Calculated properties

V<sub>25</sub>O<sub>32</sub> (P1, #1) by r2SCAN+U => G-modulus 88 GPa, modulus of elasticity 227 GPa
MgHfPt<sub>2</sub>Sb<sub>2</sub> (P-4m2, #115) by r2SCAN+rVV10 => G-modulus 56 GPa, modulus of elasticity 145 GPa
YNb3O6 (P-62m) by r²SCAN => G-modulus 102 GPa, modulus of elasticity 256 GPa
Hf<sub>2</sub>Mn<sub>3</sub>Si (R-3m, #166) by r²SCAN => G-modulus 105 GPa, modulus of elasticity 239 GPa
Ca<sub>7</sub>La<sub>2</sub>Sm<sub>2</sub>O<sub>9</sub> (I4/mmm, #139) by r²SCAN => G-modulus 64 GPa, modulus of elasticity 155 GPa
palladium ditelluride (PdTe<sub>2</sub>) (P6<sub>3</sub>mc, #186) by r²SCAN => G-modulus 12 GPa, modulus of elasticity 33 GPa
SrBeSi5 (Cmc21) by r²SCAN => G-modulus 60 GPa, modulus of elasticity 144 GPa
MgV<sub>4</sub>O<sub>5</sub> (C2/m, #12) by r2SCAN+U => G-modulus 82 GPa, modulus of elasticity 206 GPa